Simulation summary

The reaction MoF6 → MoF5* + F* at a full inhibitor layer of (dimethylamino)trimethylsilane (bound by SiMe3(NMe2) + H* → SiC3H9* + C2H7N; 2.7 per nm²) on a-Al2O3 slab with 7.2 surface OH per nm² (simulation cell cross-section 1.11 nm²) was studied in rev-vdW-DF2//r²SCAN+rVV10 (remark: not checked against measurements; one patch of a glass that a learned potential made; the slab has a lower form), where its ETS(inhibited) − ETS(uninhibited), each at its best site equals 2.59 eV.